DFT results

a shorted capacitor of polar (Pca21) ZrO2 (001) on Ti-ended TiN(111) and under Mo(110) (8 cation planes thick, rock-salt TiN and bcc Mo strained to fit the film, abrupt single-domain model, polarization counted from cubic fluorite, at the bottom electrode) was studied in TASK on r2SCAN+rVV10 geometries (remark: the same calculation in r2SCAN+rVV10 missed its lab check; a band edge is near the Fermi level in r2SCAN+rVV10, so carriers may spill into the film; electrons in the film probably pin an interface's barrier; includes any change in the interface's bonding), where its switching-induced shift of the electron injection barrier (P away from minus toward the electrode) equals 0.84 eV.
(001)-oriented polar orthorhombic Hf0.5Zr0.5O2 (space group Pca2_1) between short-circuited (110)-oriented molybdenum electrodes (8 cation planes thick, ordered alloy, bcc Mo strained to fit the film, abrupt single-domain model, polarization counted from cubic fluorite, with Hf in place of all the outermost cations at its top interface, at the bottom electrode) was studied in PBEsol with a finer k-mesh on r2SCAN+rVV10 geometries (remark: the same calculation in r2SCAN+rVV10 missed its lab check; includes any change in the interface's bonding), where its switching-induced shift of the electron injection barrier (P away from minus toward the electrode) equals -0.06 eV.